Calculations on CdZnTe2 [P-4m2] with r2SCAN yield a density of 5.66 g cm⁻³, an energy above the convex hull of competing phases of 13 meV/atom and a cohesive energy E$_{c}$ of 2.33 eV/atom.
With r2SCAN, we obtain for ZrTi$_{3}$Mn$_{4}$Fe$_{4}$ [P$\bar{4}$m2] a density of 6.79 g cm⁻³, an energy above the convex hull of competing phases of 48 meV/atom, a cohesive energy E$_{c}$ of 4.41 eV/atom and a N(E$_{F}$) of 0.65 per eV per atom.